Calculations on C3 Hf3 N4 Nb4 [#8] with WC yield a D(E) averaged from about 0.4 eV below to about 0.4 eV above EF of 0.332 states/eV per atom.
Calculations on zinc tin trioxide [#161] (+1% biaxial strain in the (0001) plane) with PBE+D3(BJ) yield an E_strained − E_unstrained of 2.322 meV/atom and an average in-plane normal stress (+ tensile, − compressive) of 3.137 GPa.
Calculations on KNa7Mn2O6 [C2/m] with PBE+U yield a largest local spin magnetic moment μ_spin of 4.440 μB.
Calculations on MnP-type iridium monosilicide [#62] (+4.5% shear strain between [100] and [010]) with MACE-MPA-0 (machine-learned potential) yield an E_strained − E_unstrained of 9.631 meV/atom and a shear component of the stress tensor of 4.695 GPa.